DFT results

| crystal | symmetry | system | functional | result |
|---|---|---|---|---|
| Hf3S5Se | R3 | sheet, 1 layer | r2SCAN meta-GGA | IP 6.54 eV |
| Zn4S3Se | P3m1 | (11-20) surface, 7.7 Å film | DFT (PBEsol) | EA 3.54 eV |